## G-phase Zr$_6$Co$_{16}$Ge$_7$
r2SCAN+DMFT at 600 K with a fixed double counting results
remark: with mostly assumed scattering
paramagnet's electronic thermal conductivity at 600 K by DMFT: 8.8 W/(m K)

## (C$_5$H$_5$NBr)(BF$_4$) [C2/c]
DFT-r2SCAN results
shear modulus: 5 GPa
Young's modulus: 12 GPa

## antiperovskite La3InO [Pm-3m]
phonons alone in r2SCAN, at 300 K results
mean free path of electrons at 300 K: 7.5 nm
phonon-limited resistivity at 300 K: 26.64 μΩ cm

## CsLa$_2$CuSe$_4$ [Cmcm]
HSE06 with independent particles, at long wavelengths results
long-wave birefringence by independent particles on HSE06's bands: 0.091
long-wave refractive index by independent particles on HSE06's bands: 2.39

## Fe$_{13}$Co$_3$ [Pm$\bar{3}$m]
DFT-r2SCAN results
shear modulus: 90 GPa
Young's modulus: 234 GPa

## SbTeCl [P3m1]
DFT-r2SCAN results
net magnetic moment: 0.00 μB/atom

## Y$_5$SiS$_4$ [I4/m]
r2SCAN, from the Fermi surface results
mean plasma frequency: 4.85 eV

## niobium(II) oxide [Pm$\bar{3}$m]
r2SCAN, for the best-conducting or the mean polarisation results
remark: above a zero of ε1 at 1.41 eV that is too damped to count
energy of the lowest plasmon for the best-conducting or the mean polarisation: 6.78 eV

## BaY$_2$PdO$_5$ [P4/mbm]
an optimally tuned hybrid (PBE-based, with a spin-orbit correction) results
calculated excess of the least direct gap over the band gap, by the optimally tuned hybrid: 0.15 eV

## Ga$_4$GeSb$_2$Se [I$\bar{4}$2m]
DFT-r2SCAN results
static dielectric constant: 17.7

## Zr$_5$Cu$_6$ [Cmmm]
DFT-r2SCAN results
remark: the magnetic order is undecided
net magnetic moment: 0.04 μB/atom

## filled β-Mn-type Mo$_3$Re$_2$C
DFT-r2SCAN results
net magnetic moment: 0.00 μB/atom